DFT results

Task: estimate the HSE06 result for ZnCN2 (space group I-42d).
Answer: elastic modulus E at the HSE06 level 66 GPa, G_HSE06 25 GPa and modulus of volume elasticity 76.9 GPa

Q: What does HSE06 give for YCrTeO6 (space group P-31c)?
A: The elastic modulus E at the HSE06 level is 211 GPa, the modulus of elasticity in shear is 82 GPa and the bulk modulus K at the HSE06 level is 163 GPa.

Q: What does HSE06 give for NiSO4 (space group Cmcm)?
A: The elastic modulus E at the HSE06 level is 137 GPa, the G_HSE06 is 56 GPa and the modulus of volume elasticity is 86.6 GPa.

Task: estimate the HSE06 result for Ruddlesden–Popper Sr3V2O7 (space group I4/mmm).
Answer: elastic modulus E at the HSE06 level 214 GPa, G_HSE06 85 GPa and modulus of volume elasticity 145.5 GPa

Task: estimate the HSE06 result for WO3 (space group P4/nmm).
Answer: elastic modulus E at the HSE06 level 243 GPa, G_HSE06 98 GPa and modulus of volume elasticity 156.4 GPa
Experimentally, WO3 (P21/c) has a bulk modulus of 27 GPa.

Q: What does HSE06 give for Ca2Hf3O8 (space group C2/m)?
A: The elastic modulus E at the HSE06 level is 142 GPa, the G_HSE06 is 54 GPa, the bulk modulus K at the HSE06 level is 123 GPa and the acoustic impedance Z is 36.25 MRayl.

Q: What does HSE06 give for LiSrSb (space group Pnma)?
A: The elastic modulus E at the HSE06 level is 66 GPa, the modulus of elasticity in shear is 27.6 GPa, the bulk modulus K at the HSE06 level is 36 GPa and the Poisson's ratio ν (polycrystalline) is 0.192.

Task: estimate the HSE06 result for monoclinic LiMnO2 (space group C2/m).
Answer: elastic modulus E at the HSE06 level 168 GPa, G_HSE06 68 GPa, bulk modulus K at the HSE06 level 109 GPa and specific modulus 39.8 GPa cm³/g